Crystal	Symmetry	System	expt.	Functional	Remark	Result
L12 FePd3	-	under uniaxial strain of -2.4% in the [110] direction	unstrained FePd3 (Cu3Au type, Pm-3m): saturation moment per atom = 1.09 μB (0 K, ordered state)	HISS	doubtful: the cells may be in different spin or electronic states, so their differences needn't come from the stated change	net spin moment 1.1 μ_B/atom
Au3PTe2S2	Pc, No. 7	-	-	PBEsol	-	volume 26 Å³ per atom
In8Bi2AsP3	Pm, No. 6	-	-	PET-MAD-S 1.6 (machine-learned potential)	-	enthalpy of formation -0.1 eV/atom
C4N5S3	P-1, No. 2	ε = +2% along [010], all other strain components zero	-	HSE06+D3(BJ)	-	electronic density of states near the Fermi level (within about 0.4 eV) 0.153 states/eV per atom
L12 NbRu3	Pm-3m, No. 221	under uniaxial strain of +2.4% in the [110] direction	-	vdW-DF3-opt1	-	electronic density of states near the Fermi level (within about 0.2 eV) 1.171 states/eV per atom; average Fermi velocity 4.572 10⁵ m/s
Cu2InAlO4	P2/m, No. 10	-	-	PBEsol	doubtful	static dielectric constant ε0 9
In3GaTa4O16	C2	-	-	PET-OMat-S (machine-learned potential)	-	volume 12 Å³ per atom
NiCu2In3	P3m1, No. 156	-	-	PBEsol	-	volume 18 Å³ per atom
ZnCoCr3AlSe8	R3m, No. 160	-	-	MACE-MPA-0 (machine-learned potential)	not the ground state	frequency of the lowest Γ-point optical mode (negative values denote imaginary frequencies) 80.38 cm^-1
C5H8F4N2O	C2/c, No. 15	+0.75% biaxial strain parallel to (001)	-	r²SCAN+rVV10	-	ΔE vs. the undeformed cell 0.088 meV per atom; ⟨σ∥⟩ (tension positive) 0.179 GPa
CdGeGa2O5	P3m1, No. 156	-	-	LDA	-	theoretical lowest direct band-gap energy E_dir 1.243 eV
Ti4GaSn	P-6m2, No. 187	-0.5% biaxial strain parallel to (0001)	-	MS-PBEl	-	electronic density of states near the Fermi level (within about 0.2 eV) 0.923 states/eV per atom; ΔE vs. the undeformed cell 0.947 meV per atom; ⟨σ∥⟩ (tension positive) -1.737 GPa